First-principles data

clean (001) face of TiSi2 in the C54 structure, surface Ti atom (bonded to 2 H and 8 Si, and to Si of the adsorbate; 0.1 Å above the adsorbate-free surface's top heavy atom) beside reacted trisilylamine (split into H8NSi3 (on Si and Ti) and H (on Si and Ti)), surface concentration Γ = 0.64 nm⁻² by r2SCAN+rVV10 (remark: the thin slab distorts; the surface is metastable, as it has a lower form; other products may be lower) => min. Ti-H bond distance 1.94 Å, longest Ti–H bond length 2.00 Å, min. Ti-Si bond distance 2.56 Å, longest Ti–Si bond length 2.92 Å, bond length between surface Ti and adsorbate Si 2.72 Å